Computed values

At the HSE06 level, monoclinic SiBr₂Cl in C2/m shows a calculated band gap E_g of 5.40 eV.
According to the study of a defect (r2SCAN, against HSE06's band edges), interstitial K in delafossite CuAlO2 in R-3m has a defect formation enthalpy at mid-gap E_F under the growth conditions most favourable to the defect of 5.45 eV.